Calculated properties

Q: What does r2SCAN give for NiIrGa2 (P4/mmm)?
A: The average Bader volume of Ni is 12.1 Å3, the average Bader volume of Ir is 18.0 Å3 and the average Bader volume of Ga is 10.8 Å3.

Task: estimate the r²SCAN+rVV10 result for La6Ge2Bi3Te (C2/m).
Answer: average Bader volume of La 24.9 Å3, average Bader volume of Ge 39.3 Å3, average Bader volume of Bi 45.7 Å3 and average Bader volume of Te 42.5 Å3